Calculated properties

a single tantalum adatom on copper (110) subjected to 3% in-plane biaxial compression was studied in transition-state theory on r2SCAN+rVV10 (remark: not checked against measurements; the adatom is metastable, as it's lower once it enters or rearranges the surface; the adatom is partly embedded, or the surface buckles under it; the prefactor is assumed, and may be tenfold off; only a scale, as the barrier is under 3 kT), where its site-exchange rate per path with a top-layer atom, 400 °C equals 2.7e+11 s⁻¹.